Computed values

rev-vdW-DF2 run on Al(N(CH3)2)F2 adsorbed on Al-terminated γ-TiAl(110) finished: longest Al-F bond length within the adsorbate = 1.85 Å